Calculated properties

compound & space group & case & functional & remark & result \\
\hline
amorphous oxide of Ga and Zn in the atomic ratio 5:1 & - & O atom (of a hydroxyl; neighbours Ga at 1.91 Å (which has 5 O), Ga at 1.91 Å (6 O); H at 0.971 Å; 0.97 Å from the defect) at interstitial H (charge +1; as a hydroxyl; nearest metals Ga at 2.3 Å, Ga at 2.4 Å, Ga at 2.7 Å, Ga at 2.9 Å and Ga at 3.1 Å) & LAK ΔSCF on r2SCAN geometries & a learned potential made the glass; without the cell's charged background, about 0.2 eV higher per unit of positive charge & O 1s binding energy relative to the average for oxygen in the defect-free film 1.18 eV \\
wurtzite InN & P63mc & Se on N's site & r2SCAN meta-GGA & - & nearest-neighbor Se-In distance (charge state +1) 2.53 Å; Se off-site displacement, q = +1 0.07 Å \\
RuAl & Pm-3m & random distribution of Si on the Al sublattice, c = 11.8/100 per lattice site, or 24% relative to Al sites only & DFT (PBEsol) & - & root mean square deviation (RMSD) of atomic positions from the lattice sites 0.05 Å; max. principal strain vs. ideal crystal of equal volume, any cell, ±2 % points 0.2 % \\
α-Al$_2$O$_3$(0001) hydroxylated to 5.1 terminal OH and 5.1 bridging OH per nm² & - & etch step *Al + *OH + HBr(g) → *Al-Br + H2O(g) (HBr turning OH into H2O), 1.37 nm² surface cell & transition-state theory on rev-vdW-DF2//r2SCAN+rVV10 & not checked against measurements; a barrierless path may exist; a higher saddle may lie on the way; other bonds change too; the products lie above the transition state; the saddle covers only a later part of the step & log₁₀ k at 25 °C (barrier crossing from the start of the path, k in s⁻¹) 10.3; log₁₀ k at 250 °C (barrier crossing from the start of the path, k in s⁻¹) 11.1; log₁₀ k at 600 °C (barrier crossing from the start of the path, k in s⁻¹) 11.6 \\